Relaxed structures from a DFT study of Ta on Si's site at the Si core of the basal 30° Shockley partial in SiC (P63mc)

They can include metastable forms and reference structures, such as a clean host or a free molecule. Learned potentials proposed many of the starting structures, and made any amorphous part.

The defect in the perfect supercell (C448Si447Ta, charge -1, net moment 2 μB), relaxed in r2SCAN:
896
Lattice="18.6574 -20.1532 -1.5388 18.6574 20.1532 1.5388 0 0 12.3107" pbc="T T T"
Si 17.774 -17.649 -0.013
C 17.763 -15.738 0.006
Si 15.993 -15.119 0.001
Si 21.323 -15.119 -0.003
C 15.99 -13.226 0.001
C 21.324 -13.226 0.001
Si 14.215 -12.597 0
Si 19.545 -12.601 -0.001
Si 24.877 -12.597 0
C 14.215 -10.701 0
C 19.546 -10.702 0
C 24.877 -10.701 0
Si 10.662 -10.078 0
Si 15.993 -10.08 0
Si 21.323 -10.08 0
Si 26.653 -10.078 0
C 10.663 -8.189 0
C 15.993 -8.19 0
C 21.323 -8.19 0
C 26.652 -8.189 0
Si 7.109 -7.558 0
Si 12.44 -7.559 0
Si 17.77 -7.56 0
Si 23.099 -7.559 0
Si 28.429 -7.558 0
C 7.112 -5.664 0
C 12.441 -5.664 0
C 17.77 -5.664 0
C 23.098 -5.664 0
C 28.427 -5.663 0
Si 5.334 -5.038 0
Si 10.664 -5.04 0
Si 15.993 -5.041 0
Si 21.322 -5.041 0
Si 26.652 -5.04 0
Si 31.982 -5.036 0
C 5.337 -3.151 0
C 10.667 -3.151 0
C 15.994 -3.151 0
C 21.321 -3.151 0
C 26.649 -3.151 0
C 31.976 -3.149 0
Si 3.552 -2.52 0
Si 8.889 -2.52 0
Si 14.218 -2.52 0
Si 19.546 -2.52 0
Si 24.873 -2.52 0
Si 30.201 -2.518 0.001
C 35.277 -0.689 0
C 3.559 -0.625 0
C 8.893 -0.625 0
C 14.219 -0.625 0
C 19.545 -0.625 0
C 24.871 -0.625 0
C 30.189 -0.625 0.001
Si 5.336 -0.002 0
Si 10.667 -0.001 0
Si 15.994 -0.001 0
Si 21.321 -0.001 0
Si 26.648 -0.001 0
Si 31.969 -0.004 0.001
C 18.657 -18.26 1.546
Si 20.434 -17.637 1.537
C 15.098 -15.736 1.542
C 20.434 -15.739 1.538
Si 18.654 -15.119 1.537
C 13.324 -13.226 1.539
C 18.658 -13.226 1.54
C 23.99 -13.227 1.539
Si 16.881 -12.598 1.538
Si 22.211 -12.598 1.539
C 11.549 -10.701 1.539
C 16.881 -10.701 1.539
C 22.212 -10.701 1.539
Si 13.327 -10.079 1.539
Si 18.658 -10.08 1.539
Si 23.988 -10.079 1.539
C 7.998 -8.19 1.539
C 13.328 -8.189 1.539
C 18.658 -8.19 1.539
C 23.988 -8.189 1.539
C 29.317 -8.189 1.539
Si 9.774 -7.558 1.539
Si 15.105 -7.559 1.539
Si 20.434 -7.559 1.539
Si 25.764 -7.559 1.539
C 9.777 -5.664 1.539
C 15.105 -5.664 1.539
C 20.434 -5.664 1.539
C 25.763 -5.664 1.539
C 31.092 -5.664 1.539
Si 7.999 -5.039 1.539
Si 13.329 -5.04 1.539
Si 18.658 -5.041 1.539
Si 23.987 -5.04 1.539
Si 29.317 -5.039 1.54
C 8.003 -3.151 1.539
C 13.331 -3.151 1.539
C 18.658 -3.151 1.539
C 23.985 -3.151 1.539
C 29.312 -3.151 1.54
Si 6.224 -2.52 1.539
Si 11.554 -2.52 1.539
Si 16.882 -2.52 1.539
Si 22.209 -2.52 1.539
Si 27.537 -2.52 1.54
Si 32.859 -2.518 1.547
C 6.231 -0.625 1.539
C 11.556 -0.625 1.538
C 16.882 -0.625 1.538
C 22.208 -0.625 1.539
C 27.531 -0.625 1.54
Si 8.003 -0.001 1.538
Si 13.33 -0.001 1.539
Si 18.657 -0.001 1.539
Si 23.984 -0.001 1.539
Si 29.309 -0.002 1.541
C 2.676 1.892 1.544
C 8.003 1.888 1.539
C 13.331 1.888 1.539
C 18.658 1.888 1.539
C 23.985 1.888 1.539
C 29.312 1.888 1.54
C 34.636 1.892 1.544
Si 4.446 2.52 1.54
Si 9.777 2.519 1.539
Si 15.106 2.519 1.539
Si 20.434 2.519 1.539
Si 25.762 2.519 1.539
Si 31.092 2.517 1.54
C 4.448 4.416 1.539
C 9.777 4.414 1.539
C 15.106 4.414 1.539
C 20.434 4.414 1.539
C 25.762 4.414 1.539
C 31.092 4.414 1.539
Si 7.998 5.037 1.539
Si 13.328 5.038 1.539
Si 18.658 5.039 1.539
Si 23.987 5.038 1.539
Si 29.318 5.036 1.539
C 7.998 6.926 1.539
C 13.328 6.926 1.539
C 18.657 6.927 1.539
C 23.987 6.926 1.539
C 29.317 6.926 1.539
Si 11.55 7.557 1.539
Si 16.881 7.559 1.539
Si 22.211 7.558 1.539
Si 27.541 7.557 1.539
C 11.55 9.451 1.539
C 16.881 9.453 1.539
C 22.211 9.452 1.539
C 27.542 9.451 1.539
Si 13.327 10.076 1.539
Si 18.657 10.079 1.539
Si 23.989 10.075 1.539
C 13.325 11.963 1.539
C 18.657 11.967 1.539
C 23.991 11.961 1.539
Si 15.102 12.597 1.539
Si 20.431 12.605 1.539
C 15.099 14.487 1.539
C 20.431 14.502 1.539
Si 18.656 15.157 1.539
C 18.656 17.078 1.539
Si 16.815 17.632 1.539
Ta 18.655 19.871 1.539
C 32.818 -0.626 1.565
Si 2.708 0.005 1.575
Si 34.591 0.005 1.552
C 1.019 -0.69 1.751
Si 17.767 -17.631 3.077
C 17.765 -15.735 3.079
Si 15.99 -15.116 3.078
Si 21.321 -15.119 3.076
C 15.991 -13.225 3.078
C 21.324 -13.227 3.078
Si 14.215 -12.597 3.078
Si 19.546 -12.598 3.077
Si 24.877 -12.597 3.078
C 14.215 -10.701 3.078
C 19.546 -10.701 3.078
C 24.877 -10.702 3.078
Si 10.662 -10.078 3.078
Si 15.993 -10.079 3.078
Si 21.323 -10.079 3.078
Si 26.653 -10.078 3.078
C 10.663 -8.189 3.078
C 15.993 -8.189 3.078
C 21.323 -8.189 3.078
C 26.652 -8.19 3.078
Si 7.109 -7.558 3.078
Si 12.44 -7.559 3.078
Si 17.77 -7.559 3.078
Si 23.099 -7.559 3.078
Si 28.429 -7.558 3.078
C 7.113 -5.665 3.078
C 12.441 -5.664 3.078
C 17.77 -5.664 3.078
C 23.098 -5.664 3.078
C 28.427 -5.664 3.078
Si 5.335 -5.039 3.077
Si 10.664 -5.04 3.078
Si 15.994 -5.041 3.077
Si 21.322 -5.041 3.077
Si 26.651 -5.04 3.078
Si 31.98 -5.04 3.08
C 5.344 -3.154 3.08
C 10.667 -3.151 3.078
C 15.994 -3.151 3.077
C 21.321 -3.151 3.077
C 26.648 -3.151 3.078
C 31.972 -3.154 3.084
Si 3.567 -2.517 3.081
Si 8.89 -2.52 3.078
Si 14.218 -2.52 3.077
Si 19.545 -2.52 3.078
Si 24.873 -2.52 3.078
Si 30.199 -2.52 3.082
C 3.605 -0.626 3.102
C 8.894 -0.625 3.077
C 14.219 -0.625 3.077
C 19.545 -0.625 3.077
C 24.87 -0.625 3.078
C 30.183 -0.625 3.087
C 35.536 -0.624 3.074
Si 0.014 0.006 3.12
Si 5.357 0 3.089
Si 10.668 -0.001 3.077
Si 15.994 -0.001 3.077
Si 21.321 -0.001 3.077
Si 26.647 -0.001 3.079
Si 31.957 0 3.09
C 5.342 1.89 3.079
C 10.667 1.888 3.078
C 15.994 1.888 3.077
C 21.321 1.888 3.078
C 26.648 1.888 3.078
C 31.973 1.89 3.083
Si 7.113 2.52 3.079
Si 12.442 2.519 3.078
Si 17.77 2.519 3.078
Si 23.098 2.519 3.078
Si 28.426 2.519 3.079
Si 33.756 2.521 3.079
C 7.112 4.415 3.078
C 12.441 4.414 3.078
C 17.77 4.414 3.078
C 23.098 4.414 3.078
C 28.427 4.414 3.078
Si 5.332 5.036 3.078
Si 10.664 5.037 3.078
Si 15.993 5.038 3.077
Si 21.322 5.038 3.078
Si 26.652 5.037 3.078
Si 31.982 5.037 3.079
C 10.663 6.926 3.078
C 15.993 6.926 3.078
C 21.322 6.926 3.078
C 26.652 6.926 3.078
Si 8.885 7.557 3.078
Si 14.216 7.558 3.078
Si 19.546 7.559 3.078
Si 24.876 7.557 3.078
Si 30.207 7.557 3.078
C 8.885 9.452 3.078
C 14.216 9.452 3.078
C 19.546 9.453 3.077
C 24.877 9.451 3.078
Si 10.661 10.076 3.078
Si 15.993 10.079 3.078
Si 21.322 10.079 3.077
Si 26.654 10.075 3.078
C 15.993 11.966 3.078
C 21.323 11.967 3.076
Si 12.437 12.596 3.078
Si 17.77 12.605 3.075
Si 23.102 12.594 3.077
C 17.769 14.501 3.074
C 23.107 14.484 3.078
Si 15.984 15.111 3.083
Si 21.331 15.111 3.079
C 15.973 16.985 3.092
C 21.346 16.985 3.083
Si 19.577 17.63 3.13
C 18.654 -18.261 4.617
Si 20.433 -17.638 4.617
C 15.099 -15.738 4.617
C 20.434 -15.74 4.616
Si 18.656 -15.117 4.617
C 13.325 -13.226 4.617
C 18.658 -13.226 4.617
C 23.989 -13.228 4.616
Si 16.881 -12.597 4.617
Si 22.211 -12.598 4.616
C 11.55 -10.701 4.617
C 16.881 -10.701 4.617
C 22.212 -10.702 4.617
Si 13.327 -10.079 4.617
Si 18.658 -10.079 4.617
Si 23.988 -10.079 4.617
C 7.998 -8.19 4.617
C 13.328 -8.189 4.617
C 18.658 -8.189 4.617
C 23.987 -8.189 4.617
C 29.317 -8.19 4.617
Si 9.774 -7.558 4.617
Si 15.105 -7.559 4.617
Si 20.434 -7.559 4.617
Si 25.764 -7.559 4.617
C 9.777 -5.664 4.617
C 15.106 -5.664 4.616
C 20.434 -5.664 4.616
C 25.762 -5.664 4.617
C 31.09 -5.666 4.618
Si 8 -5.039 4.617
Si 13.329 -5.04 4.616
Si 18.658 -5.041 4.616
Si 23.986 -5.04 4.617
Si 29.315 -5.04 4.618
C 8.006 -3.152 4.617
C 13.331 -3.151 4.616
C 18.658 -3.151 4.616
C 23.984 -3.151 4.616
C 29.31 -3.152 4.619
Si 6.229 -2.519 4.618
Si 11.555 -2.52 4.616
Si 16.882 -2.52 4.616
Si 22.209 -2.52 4.616
Si 27.535 -2.52 4.618
Si 32.868 -2.52 4.617
C 6.244 -0.625 4.623
C 11.558 -0.625 4.615
C 16.882 -0.625 4.616
C 22.207 -0.625 4.616
C 27.529 -0.625 4.62
C 32.863 -0.625 4.619
Si 2.673 -0.005 4.62
Si 8.011 -0.001 4.62
Si 13.332 -0.001 4.616
Si 18.657 -0.001 4.616
Si 23.983 -0.001 4.616
Si 29.305 -0.001 4.621
Si 34.646 -0.001 4.615
C 2.669 1.886 4.617
C 8.005 1.889 4.617
C 13.331 1.888 4.616
C 18.658 1.888 4.616
C 23.984 1.888 4.617
C 29.31 1.889 4.619
C 34.644 1.89 4.617
Si 4.445 2.516 4.616
Si 9.778 2.519 4.617
Si 15.106 2.519 4.616
Si 20.434 2.519 4.617
Si 25.761 2.519 4.617
Si 31.09 2.521 4.619
C 4.444 4.413 4.616
C 9.777 4.414 4.617
C 15.106 4.414 4.616
C 20.434 4.414 4.617
C 25.762 4.414 4.617
C 31.09 4.416 4.618
Si 7.998 5.037 4.617
Si 13.329 5.038 4.616
Si 18.658 5.038 4.616
Si 23.987 5.038 4.617
Si 29.316 5.038 4.617
C 7.998 6.926 4.617
C 13.328 6.926 4.616
C 18.657 6.926 4.616
C 23.987 6.926 4.617
C 29.317 6.927 4.617
Si 11.55 7.557 4.616
Si 16.881 7.558 4.616
Si 22.21 7.559 4.616
Si 27.541 7.557 4.617
C 11.55 9.451 4.617
C 16.881 9.452 4.616
C 22.211 9.453 4.616
C 27.542 9.452 4.617
Si 13.326 10.076 4.617
Si 18.657 10.079 4.616
Si 23.988 10.076 4.617
C 13.325 11.962 4.617
C 18.656 11.966 4.615
C 23.99 11.963 4.617
Si 15.102 12.594 4.619
Si 20.434 12.598 4.617
C 15.098 14.483 4.621
C 20.435 14.488 4.617
Si 18.654 15.111 4.623
C 18.651 16.985 4.633
Si 16.881 17.634 4.611
C 0.891 -0.626 4.651
Si 17.767 -17.631 6.156
C 17.765 -15.735 6.154
Si 15.99 -15.116 6.155
Si 21.321 -15.119 6.157
C 15.991 -13.225 6.155
C 21.324 -13.227 6.155
Si 14.215 -12.597 6.156
Si 19.546 -12.598 6.156
Si 24.877 -12.597 6.155
C 14.215 -10.701 6.156
C 19.546 -10.701 6.155
C 24.877 -10.702 6.155
Si 10.662 -10.078 6.155
Si 15.993 -10.079 6.156
Si 21.323 -10.079 6.155
Si 26.653 -10.079 6.155
C 10.663 -8.19 6.155
C 15.993 -8.189 6.155
C 21.323 -8.189 6.155
C 26.652 -8.19 6.155
Si 7.109 -7.557 6.155
Si 12.44 -7.559 6.155
Si 17.77 -7.559 6.155
Si 23.099 -7.559 6.155
Si 28.429 -7.559 6.156
C 7.111 -5.664 6.155
C 12.442 -5.664 6.155
C 17.77 -5.664 6.155
C 23.098 -5.664 6.155
C 28.425 -5.665 6.156
Si 5.333 -5.037 6.155
Si 10.665 -5.04 6.155
Si 15.994 -5.041 6.155
Si 21.322 -5.04 6.155
Si 26.65 -5.04 6.156
Si 31.981 -5.039 6.156
C 5.338 -3.15 6.155
C 10.669 -3.152 6.155
C 15.995 -3.151 6.155
C 21.321 -3.151 6.155
C 26.646 -3.152 6.156
C 31.977 -3.152 6.156
Si 3.558 -2.517 6.155
Si 8.893 -2.52 6.155
Si 14.218 -2.52 6.155
Si 19.545 -2.52 6.155
Si 24.872 -2.52 6.155
Si 30.202 -2.52 6.156
C 3.568 -0.625 6.155
C 8.902 -0.625 6.155
C 14.219 -0.625 6.155
C 19.545 -0.625 6.155
C 24.867 -0.625 6.155
C 30.197 -0.624 6.156
C 35.533 -0.624 6.156
Si -0.001 0.001 6.156
Si 5.343 -0.003 6.155
Si 10.672 -0.001 6.155
Si 15.994 -0.001 6.155
Si 21.32 -0.001 6.155
Si 26.643 -0.001 6.156
Si 31.979 -0.001 6.156
C 5.338 1.887 6.155
C 10.669 1.888 6.155
C 15.994 1.888 6.155
C 21.321 1.888 6.155
C 26.647 1.888 6.156
C 31.978 1.889 6.156
Si 7.112 2.518 6.155
Si 12.443 2.519 6.155
Si 17.77 2.519 6.155
Si 23.098 2.519 6.155
Si 28.424 2.52 6.156
Si 33.758 2.519 6.156
C 7.111 4.414 6.155
C 12.442 4.414 6.155
C 17.77 4.414 6.155
C 23.098 4.414 6.155
C 28.425 4.415 6.156
Si 5.331 5.035 6.155
Si 10.664 5.037 6.155
Si 15.993 5.038 6.155
Si 21.322 5.038 6.155
Si 26.651 5.038 6.156
Si 31.982 5.038 6.156
C 10.663 6.926 6.155
C 15.993 6.926 6.155
C 21.322 6.926 6.155
C 26.651 6.926 6.155
Si 8.885 7.557 6.155
Si 14.216 7.557 6.155
Si 19.546 7.559 6.155
Si 24.876 7.558 6.156
Si 30.207 7.557 6.156
C 8.885 9.451 6.155
C 14.215 9.45 6.155
C 19.546 9.452 6.155
C 24.876 9.451 6.156
Si 10.661 10.075 6.155
Si 15.992 10.075 6.156
Si 21.323 10.077 6.155
Si 26.653 10.076 6.156
C 15.99 11.96 6.156
C 21.323 11.964 6.156
Si 12.437 12.595 6.156
Si 17.767 12.594 6.157
Si 23.1 12.597 6.155
C 17.764 14.482 6.158
C 23.102 14.49 6.155
Si 15.989 15.115 6.157
Si 21.322 15.118 6.155
C 15.987 17.002 6.155
C 21.326 17.005 6.156
Si 19.543 17.636 6.162
C 18.657 -18.26 7.688
Si 20.434 -17.637 7.696
C 15.098 -15.736 7.692
C 20.434 -15.739 7.694
Si 18.654 -15.119 7.696
C 13.324 -13.226 7.694
C 18.658 -13.226 7.693
C 23.99 -13.227 7.693
Si 16.881 -12.598 7.695
Si 22.211 -12.598 7.694
C 11.549 -10.701 7.694
C 16.881 -10.701 7.694
C 22.212 -10.701 7.694
Si 13.327 -10.079 7.694
Si 18.658 -10.08 7.695
Si 23.988 -10.079 7.694
C 7.998 -8.19 7.694
C 13.328 -8.189 7.694
C 18.658 -8.19 7.694
C 23.987 -8.189 7.694
C 29.317 -8.19 7.694
Si 9.774 -7.558 7.694
Si 15.105 -7.559 7.694
Si 20.434 -7.559 7.694
Si 25.764 -7.559 7.694
C 9.777 -5.664 7.694
C 15.106 -5.664 7.694
C 20.434 -5.664 7.694
C 25.762 -5.664 7.695
C 31.09 -5.666 7.693
Si 8 -5.039 7.694
Si 13.329 -5.04 7.694
Si 18.658 -5.041 7.694
Si 23.986 -5.04 7.694
Si 29.315 -5.04 7.694
C 8.006 -3.152 7.693
C 13.331 -3.151 7.694
C 18.658 -3.151 7.694
C 23.984 -3.151 7.694
C 29.31 -3.152 7.693
Si 6.229 -2.519 7.693
Si 11.555 -2.52 7.694
Si 16.882 -2.52 7.694
Si 22.209 -2.52 7.694
Si 27.535 -2.52 7.693
Si 32.868 -2.52 7.694
C 0.891 -0.626 7.66
C 6.244 -0.625 7.687
C 11.558 -0.625 7.695
C 16.882 -0.625 7.694
C 22.207 -0.625 7.694
C 27.529 -0.625 7.692
C 32.863 -0.625 7.693
Si 2.673 -0.005 7.691
Si 8.011 -0.001 7.69
Si 13.332 -0.001 7.694
Si 18.657 -0.001 7.694
Si 23.983 -0.001 7.694
Si 29.305 -0.001 7.69
Si 34.646 -0.001 7.697
C 2.669 1.886 7.694
C 8.005 1.889 7.693
C 13.331 1.888 7.694
C 18.658 1.888 7.694
C 23.984 1.888 7.694
C 29.31 1.889 7.693
C 34.645 1.89 7.694
Si 4.445 2.516 7.694
Si 9.778 2.519 7.694
Si 15.106 2.519 7.694
Si 20.434 2.519 7.694
Si 25.761 2.519 7.695
Si 31.09 2.521 7.693
C 4.444 4.413 7.694
C 9.777 4.414 7.694
C 15.106 4.413 7.694
C 20.434 4.414 7.694
C 25.762 4.414 7.695
C 31.09 4.416 7.694
Si 7.998 5.037 7.694
Si 13.329 5.037 7.694
Si 18.658 5.038 7.694
Si 23.987 5.038 7.694
Si 29.316 5.038 7.694
C 7.998 6.926 7.694
C 13.328 6.925 7.694
C 18.658 6.926 7.694
C 23.987 6.926 7.694
C 29.317 6.927 7.694
Si 11.55 7.557 7.694
Si 16.881 7.557 7.694
Si 22.211 7.558 7.694
Si 27.541 7.557 7.694
C 16.881 9.45 7.694
C 11.55 9.451 7.694
C 22.211 9.452 7.694
C 27.542 9.452 7.694
Si 13.326 10.075 7.694
Si 18.658 10.076 7.694
Si 23.988 10.077 7.694
C 13.325 11.962 7.694
C 18.658 11.961 7.694
C 23.989 11.964 7.694
Si 15.102 12.595 7.694
Si 20.434 12.598 7.694
C 15.099 14.488 7.694
C 20.434 14.49 7.694
Si 18.653 15.113 7.694
C 18.653 16.997 7.694
Si 16.877 17.633 7.695
Si 17.774 -17.65 9.247
C 17.763 -15.738 9.227
Si 15.993 -15.119 9.232
Si 21.323 -15.119 9.236
C 15.99 -13.226 9.233
C 21.324 -13.226 9.232
Si 14.215 -12.597 9.233
Si 19.546 -12.601 9.234
Si 24.877 -12.597 9.233
C 14.215 -10.701 9.233
C 19.546 -10.702 9.233
C 24.877 -10.701 9.233
Si 10.662 -10.078 9.233
Si 15.993 -10.08 9.233
Si 21.323 -10.08 9.233
Si 26.653 -10.078 9.233
C 10.663 -8.19 9.233
C 15.993 -8.19 9.233
C 21.322 -8.19 9.233
C 26.652 -8.19 9.233
Si 7.109 -7.558 9.233
Si 12.44 -7.559 9.233
Si 17.77 -7.56 9.233
Si 23.099 -7.559 9.233
Si 28.429 -7.558 9.233
C 7.113 -5.665 9.232
C 12.441 -5.664 9.233
C 17.77 -5.664 9.233
C 23.098 -5.664 9.233
C 28.427 -5.664 9.233
Si 5.335 -5.039 9.233
Si 10.664 -5.04 9.233
Si 15.994 -5.041 9.233
Si 21.322 -5.041 9.233
Si 26.651 -5.04 9.233
Si 31.98 -5.04 9.231
C 5.344 -3.154 9.23
C 10.667 -3.151 9.233
C 15.994 -3.151 9.233
C 21.321 -3.151 9.233
C 26.648 -3.151 9.233
C 31.972 -3.154 9.228
Si 3.568 -2.517 9.23
Si 8.89 -2.52 9.233
Si 14.218 -2.52 9.233
Si 19.545 -2.52 9.233
Si 24.873 -2.52 9.233
Si 30.199 -2.52 9.23
C 3.605 -0.626 9.209
C 8.894 -0.625 9.233
C 14.219 -0.625 9.233
C 19.545 -0.625 9.233
C 24.87 -0.625 9.233
C 30.183 -0.625 9.225
C 35.536 -0.624 9.238
Si 0.014 0.006 9.191
Si 5.358 0 9.222
Si 10.668 -0.001 9.233
Si 15.994 -0.001 9.233
Si 21.321 -0.001 9.233
Si 26.647 -0.001 9.233
Si 31.957 0 9.221
C 5.342 1.89 9.231
C 10.667 1.888 9.233
C 15.994 1.888 9.233
C 21.321 1.888 9.233
C 26.648 1.888 9.233
C 31.974 1.89 9.229
Si 7.113 2.52 9.232
Si 12.442 2.519 9.233
Si 17.77 2.519 9.233
Si 23.098 2.519 9.233
Si 28.426 2.519 9.233
Si 33.756 2.521 9.233
C 7.113 4.415 9.232
C 12.441 4.413 9.233
C 17.77 4.414 9.233
C 23.098 4.414 9.233
C 28.427 4.414 9.233
Si 5.332 5.036 9.233
Si 10.664 5.037 9.233
Si 15.993 5.038 9.233
Si 21.322 5.038 9.233
Si 26.652 5.037 9.233
Si 31.982 5.037 9.233
C 10.663 6.926 9.233
C 15.993 6.926 9.233
C 21.322 6.926 9.233
C 26.652 6.926 9.233
Si 8.885 7.557 9.233
Si 14.216 7.557 9.233
Si 19.546 7.559 9.233
Si 24.876 7.558 9.233
Si 30.207 7.557 9.233
C 8.884 9.451 9.233
C 14.215 9.45 9.233
C 19.546 9.452 9.234
C 24.877 9.451 9.233
Si 10.661 10.075 9.233
Si 15.992 10.075 9.233
Si 21.323 10.077 9.233
Si 26.654 10.075 9.233
C 15.99 11.96 9.232
C 21.323 11.964 9.233
Si 12.437 12.595 9.233
Si 17.767 12.594 9.232
Si 23.1 12.597 9.233
C 17.764 14.482 9.231
C 23.102 14.49 9.233
Si 15.989 15.115 9.232
Si 21.322 15.118 9.233
C 15.987 17.002 9.234
C 21.326 17.005 9.232
Si 19.543 17.636 9.227
C 1.019 -0.69 10.56
C 32.818 -0.626 10.747
Si 2.708 0.005 10.736
C 18.656 -18.241 10.772
Si 20.42 -17.651 10.772
C 15.101 -15.738 10.772
C 20.443 -15.739 10.772
Si 18.657 -15.13 10.772
C 13.325 -13.227 10.772
C 18.658 -13.231 10.772
C 23.99 -13.226 10.772
Si 16.882 -12.6 10.772
Si 22.211 -12.598 10.772
C 11.549 -10.702 10.772
C 16.881 -10.702 10.772
C 22.212 -10.702 10.772
Si 13.327 -10.079 10.772
Si 18.658 -10.081 10.772
Si 23.988 -10.079 10.772
C 7.998 -8.19 10.772
C 13.328 -8.189 10.772
C 18.658 -8.19 10.772
C 23.987 -8.19 10.772
C 29.317 -8.189 10.772
Si 9.774 -7.558 10.772
Si 15.105 -7.559 10.772
Si 20.434 -7.56 10.772
Si 25.764 -7.559 10.772
C 9.777 -5.664 10.772
C 15.105 -5.664 10.772
C 20.434 -5.664 10.772
C 25.763 -5.664 10.772
C 31.092 -5.664 10.772
Si 7.999 -5.039 10.772
Si 13.329 -5.04 10.772
Si 18.658 -5.041 10.772
Si 23.987 -5.04 10.772
Si 29.317 -5.039 10.772
C 8.003 -3.151 10.771
C 13.331 -3.151 10.772
C 18.658 -3.151 10.772
C 23.985 -3.151 10.772
C 29.312 -3.151 10.771
Si 6.224 -2.52 10.772
Si 11.554 -2.52 10.772
Si 16.882 -2.52 10.772
Si 22.209 -2.52 10.772
Si 27.537 -2.52 10.772
Si 32.859 -2.518 10.765
C 6.231 -0.625 10.771
C 11.556 -0.625 10.772
C 16.882 -0.625 10.772
C 22.208 -0.625 10.772
C 27.532 -0.625 10.771
Si 8.003 -0.001 10.772
Si 13.33 -0.001 10.772
Si 18.657 -0.001 10.772
Si 23.984 -0.001 10.772
Si 29.309 -0.002 10.771
Si 34.591 0.005 10.759
C 2.676 1.892 10.767
C 8.003 1.888 10.771
C 13.331 1.888 10.772
C 18.658 1.888 10.772
C 23.985 1.888 10.772
C 29.312 1.888 10.771
C 34.636 1.892 10.768
Si 4.446 2.52 10.771
Si 9.777 2.519 10.772
Si 15.106 2.519 10.772
Si 20.434 2.519 10.772
Si 25.762 2.519 10.772
Si 31.092 2.517 10.772
C 4.448 4.416 10.771
C 9.777 4.414 10.772
C 15.106 4.413 10.772
C 20.434 4.414 10.772
C 25.762 4.414 10.772
C 31.092 4.414 10.772
Si 7.998 5.037 10.772
Si 13.328 5.038 10.772
Si 18.658 5.038 10.772
Si 23.987 5.038 10.772
Si 29.318 5.036 10.772
C 7.998 6.926 10.772
C 13.328 6.926 10.772
C 18.657 6.926 10.772
C 23.987 6.926 10.772
C 29.317 6.926 10.772
Si 11.55 7.557 10.772
Si 16.881 7.558 10.772
Si 22.211 7.559 10.772
Si 27.541 7.557 10.772
C 11.55 9.451 10.772
C 16.881 9.452 10.772
C 22.211 9.453 10.772
C 27.542 9.451 10.772
Si 13.326 10.076 10.772
Si 18.657 10.079 10.773
Si 23.988 10.076 10.772
C 13.325 11.962 10.772
C 18.656 11.966 10.773
C 23.99 11.963 10.771
Si 15.102 12.594 10.77
Si 20.434 12.598 10.771
C 15.098 14.483 10.768
C 20.435 14.488 10.771
Si 18.654 15.111 10.766
C 18.651 16.985 10.755
Si 16.881 17.634 10.778
C 5.338 1.889 12.31
C 10.667 1.888 12.311
C 15.994 1.888 12.311
C 21.321 1.888 12.311
C 26.649 1.888 12.311
C 31.976 1.887 12.311
Si 7.111 2.519 12.31
Si 12.441 2.519 12.311
Si 17.77 2.519 12.311
Si 23.098 2.519 12.311
Si 28.427 2.518 12.311
Si 33.759 2.516 12.311
C 7.112 4.414 12.311
C 12.441 4.414 12.311
C 17.77 4.414 12.311
C 23.098 4.414 12.311
C 28.427 4.413 12.311
Si 5.333 5.037 12.31
Si 10.663 5.037 12.311
Si 15.993 5.038 12.311
Si 21.322 5.038 12.311
Si 26.652 5.037 12.311
Si 31.985 5.035 12.311
C 10.663 6.926 12.311
C 15.993 6.926 12.311
C 21.322 6.926 12.311
C 26.652 6.926 12.311
Si 8.885 7.557 12.311
Si 14.216 7.558 12.311
Si 19.546 7.559 12.311
Si 24.876 7.557 12.311
Si 30.207 7.556 12.311
C 8.885 9.452 12.311
C 14.216 9.452 12.311
C 19.546 9.453 12.311
C 24.877 9.451 12.31
Si 10.661 10.076 12.311
Si 15.993 10.079 12.311
Si 21.323 10.079 12.312
Si 26.654 10.075 12.311
C 15.993 11.966 12.31
C 21.323 11.967 12.312
Si 12.437 12.596 12.311
Si 17.77 12.605 12.314
Si 23.102 12.594 12.311
C 17.769 14.501 12.314
C 23.107 14.484 12.31
Si 15.984 15.111 12.306
Si 21.331 15.111 12.309
C 15.973 16.985 12.297
C 21.346 16.985 12.306
Si 19.578 17.63 12.258
